monoclinic ordered Sb2Se1.5Te1.5 (#12), atomically thin sheet, 1-layer by SCAN (remark: doubtful: it includes the strain energy of another functional's geometry) → formation energy from the elements -0.1 eV per atom